DFT results

Al2CHf4N [P-3m1, #164], (11-20) slab, d_slab = 8.0 Å by vdW-DF-C09 (remark: doubtful: it includes the strain energy of another functional's geometry) → surface formation energy 2.67 J m-2
ordered Ga0.5Al0.5N [P3m1, #156], (11-20) slab, d_slab = 9.5 Å by HSE06@PBE → electron affinity (EA) 3.22 eV
BiCu [P63/mmc, #194], (10-10) slab, d_slab = 15.0 Å by PBEsol → surface formation energy 0.61 J m-2
PbFCl-type calcium hydride bromide, atomically thin sheet, 3 monolayers by PBEsol+D3(BJ) → electron affinity (EA) 2.93 eV